Simulation summary

With rev-vdW-DF2 with HSE06 band edges, we obtain for Pt(Ti) in tetragonal O₃PbTi (chemical potentials referenced to the elemental phases) (remark: not checked against measurements) a formation energy ΔE_f with the Fermi level at the center of the bandgap of 8.83 eV and an equilibrium charge state for a mid-gap Fermi level of 0.00 e.
Calculations on Ir(Sr) in cubic O₃SrTi (space group Pm3̄m, No. 221) (chemical potentials referenced to the elemental phases) with HSE06 hybrid DFT (remark: a hybrid suits this metal reservoir poorly; not checked against measurements) yield a formation energy ΔE_f with the Fermi level at the center of the bandgap of 7.42 eV, an equilibrium charge state for a mid-gap Fermi level of 1 e, an energy of formation for net charge +4 with the electron chemical potential at the VBM of 2.30 eV, an energy of formation for net charge +3 with the electron chemical potential at the VBM of 3.12 eV, an energy of formation for net charge +2 with the electron chemical potential at the VBM of 4.24 eV and an energy of formation for net charge +1 with the electron chemical potential at the VBM of 5.76 eV.
Calculations on Te(Se) in orthorhombic AsGeSe (space group Pnna, No. 52) (chemical potentials referenced to the elemental phases) with HSE06 hybrid DFT (remark: not checked against measurements) yield a formation energy ΔE_f with the Fermi level at the center of the bandgap of 0.57 eV, an equilibrium charge state for a mid-gap Fermi level of 0.00 e and an energy of formation for net charge 0 with the electron chemical potential at the VBM of 0.57 eV.
With r2SCAN+rVV10 with HSE06 band edges, we obtain for Oᵢ in stibnite S₃Sb₂ (space group Pnma, No. 62) (chemical potentials referenced to the elemental phases) (remark: a lower state may be missing; not checked against measurements) a formation energy ΔE_f with the Fermi level at the center of the bandgap of -1.14 eV and an equilibrium charge state for a mid-gap Fermi level of -2 e.